{"formula": "tetragonal TaRuPt4Si", "sg": "P4/mmm, #123", "case": "wavelength: 633, thickness: 10", "xc": "r2SCAN, from the optical spectrum", "plasma energy of the free electrons [eV]": 3.26}
{"formula": "hexagonal CaYNi2As2", "sg": "P6_3/mmc, #194", "xc": "r2SCAN, from the optical spectrum", "plasma energy of the free electrons [eV]": 3.62}
{"formula": "SrSbSeF", "sg": "P4/nmm", "xc": "r2SCAN, from the optical spectrum", "plasma energy of the free electrons [eV]": 4.58}
{"formula": "cubic Nb3Sb", "sg": "Pm-3n, #223", "xc": "r2SCAN, from the optical spectrum", "plasma energy of the free electrons [eV]": 2.43}
{"formula": "hexagonal Li2NiN", "sg": "P6/mmm, #191", "xc": "r2SCAN+rVV10, from the optical spectrum", "plasma energy of the free electrons [eV]": 4.97}
{"formula": "orthorhombic PdSb2", "sg": "Pnnm, #58", "xc": "r2SCAN, from the optical spectrum", "plasma energy of the free electrons [eV]": 4.43}
{"formula": "monoclinic NaNb2S4", "sg": "P2/m, #10", "case": "wavelength: 633, thickness: 10", "xc": "r2SCAN, from the optical spectrum", "plasma energy of the free electrons [eV]": 3.64}
{"formula": "tetragonal Y2RuH2", "sg": "I4/mmm, #139", "case": "wavelength: 633, thickness: 10", "xc": "PBE, from the optical spectrum", "plasma energy of the free electrons [eV]": 3.43}
{"formula": "tetragonal Cs5Ag2Cl4", "sg": "P4/mmm, #123", "xc": "r2SCAN, from the optical spectrum", "plasma energy of the free electrons [eV]": 2.64}
{"formula": "Ti2Ga6SiC", "sg": "R-3m", "case": "wavelength: 532, thickness: 10", "xc": "PBEsol, from the optical spectrum", "plasma energy of the free electrons [eV]": 5.85}
{"formula": "cubic LiAu2Ga", "sg": "Fm-3m, #225", "case": "wavelength: 633, thickness: 10", "xc": "r2SCAN, from the optical spectrum", "plasma energy of the free electrons [eV]": 8.43}
{"formula": "tetragonal Pt5TlAs", "sg": "P4/mmm, #123", "xc": "r2SCAN, from the optical spectrum", "plasma energy of the free electrons [eV]": 2.99}
{"formula": "tetragonal Sr2Pb3", "sg": "P4/mbm, #127", "xc": "r2SCAN, from the optical spectrum", "plasma energy of the free electrons [eV]": 3.90}
{"formula": "NaCl-type HgTe", "xc": "r2SCAN+rVV10, from the optical spectrum", "plasma energy of the free electrons [eV]": 6.38}
{"formula": "tetragonal Zr2Rh", "sg": "I4/mmm, #139", "xc": "r2SCAN+rVV10, from the optical spectrum", "plasma energy of the free electrons [eV]": 4.12}
{"formula": "MgPtIn", "sg": "F-43m", "case": "wavelength: 633, thickness: 10", "xc": "PBEsol, from the optical spectrum", "plasma energy of the free electrons [eV]": 7.10}
{"formula": "Li2Cd2Zn", "sg": "R-3m", "case": "wavelength: 250, thickness: 10", "xc": "PBEsol, from the optical spectrum", "plasma energy of the free electrons [eV]": 7.37}
{"formula": "hexagonal Li2Zn3Ga", "sg": "P6_3/mmc, #194", "xc": "r2SCAN, from the optical spectrum", "plasma energy of the free electrons [eV]": 5.48}
{"formula": "tetragonal MgPo6Te2", "sg": "P4/nmm, #129", "xc": "r2SCAN, from the optical spectrum", "plasma energy of the free electrons [eV]": 7.33}
{"formula": "hexagonal PtTe", "sg": "P6_3/mmc, #194", "xc": "r2SCAN+rVV10, from the optical spectrum", "plasma energy of the free electrons [eV]": 7.10}
{"formula": "orthorhombic SrCaInN", "sg": "Pmmn, #59", "xc": "r2SCAN+rVV10, from the optical spectrum", "plasma energy of the free electrons [eV]": 2.58}
{"formula": "CaPd2Sn", "sg": "Fm-3m", "xc": "r2SCAN, from the optical spectrum", "plasma energy of the free electrons [eV]": 6.42}
{"formula": "tetragonal CaAu4Zn2", "sg": "I4/mmm, #139", "xc": "r2SCAN+rVV10, from the optical spectrum", "plasma energy of the free electrons [eV]": 5.88}
{"formula": "tetragonal Ca3Cd2", "sg": "P4/mbm, #127", "case": "wavelength: 633, thickness: 10", "xc": "PBE, from the optical spectrum", "plasma energy of the free electrons [eV]": 4.02}
{"formula": "hexagonal ZrTa2AlC2", "sg": "P6_3/mmc, #194", "xc": "r2SCAN, from the optical spectrum", "plasma energy of the free electrons [eV]": 3.84}
{"formula": "orthorhombic LuGeTe4", "sg": "Cmcm, #63", "xc": "r2SCAN+D4, from the optical spectrum", "plasma energy of the free electrons [eV]": 5.10}
{"formula": "cubic NaAuZn2", "sg": "Fm-3m, #225", "xc": "r2SCAN, from the optical spectrum", "plasma energy of the free electrons [eV]": 8.14}
{"formula": "Ag4CoScO4", "sg": "P2/m", "xc": "r2SCAN, from the optical spectrum", "plasma energy of the free electrons [eV]": 3.11}
{"formula": "CaGaSi", "sg": "P-6m2", "case": "wavelength: 480, thickness: 10", "xc": "r2SCAN, from the optical spectrum", "plasma energy of the free electrons [eV]": 4.50}
{"formula": "YAu3", "sg": "Pmmn", "xc": "r2SCAN, from the optical spectrum", "plasma energy of the free electrons [eV]": 4.73}
{"formula": "Ti2TaMo2S2", "sg": "I4/mmm", "xc": "r2SCAN, from the optical spectrum", "plasma energy of the free electrons [eV]": 3.77}
{"formula": "tetragonal RbBaBiBr2", "sg": "P4/nmm, #129", "xc": "r2SCAN, from the optical spectrum", "plasma energy of the free electrons [eV]": 3.89}